Simulation summary

W at the (11-22)[1-100] symmetric tilt grain boundary in hcp Ru (one solute atom per 0.95 nm²) was studied in RPBE (remark: the same calculation in r2SCAN missed its lab check), where its segregation energy at the preferred site with respect to the substitutional position in bulk Ru (negative = exothermic) equals -0.15 eV.
Within DFT (r2SCAN), Co at the coincidence interface of Ru(0001) with N-terminated TiN(111) (substituting for Ru 0.8 Å from the interface plane, one solute atom per 1.01 nm², matched at 16:13 surface cells, rotated by 13.9°, TiN strained by 0.3% and 0.3%) (remark: not checked against measurements; an idealized interface, with no sites tried inside the TiN) is found to have a ΔE_seg (bulk Ru substitutional reference, negative = exothermic segregation) of -0.58 eV.